Simulation summary

tetragonal Ru$_{2}$BiKO$_{6}$ in P4/mmm
functional: revPBE
electronic density of states near the Fermi level (within about 0.2 eV): 0.496 states/eV per atom

trigonal Ni$_{4}$PdCo$_{5}$ in P3m1, -0.75% equibiaxial strain in (0001)
functional: DFT (PBEsol)
V/N: 10.8 Å^3/atom

trigonal Co$_{5}$Fe in P$\bar{3}$m1
functional: DFT (PBE)
net spin moment: 1.78 μB/atom

tetragonal Ga$_{2}$Mn$_{3}$V$_{3}$N$_{2}$ in P$\bar{4}$m2, (110) in-plane biaxial strain of -1.5%, no out-of-plane cell relaxation
functional: MACE-MPA-0 (machine-learned potential)
E$_{strain}$: 5.782 meV per atom
average in-plane stress (tensile positive): -5.280 GPa